First-principles data

Calculations on Na₂MnBr₂Cl₂ in Pmm2 with SCAN (remark: doubtful: it includes the strain energy of another functional's geometry) yield a formation energy of -1.8 eV/atom.
With WC, we obtain for VW₃ in Fm3̄m (remark: doubtful: it includes the strain energy of another functional's geometry) a formation energy of -0.1 eV/atom.
With rev-vdW-DF2, we obtain for Sc₂BiSbTe₆ in Pm a formation energy of -0.7 eV/atom.
With DFT-HSE06, we obtain for La₄Hf₂TiO₁₂ in R3̄ a formation energy of -3.6 eV/atom.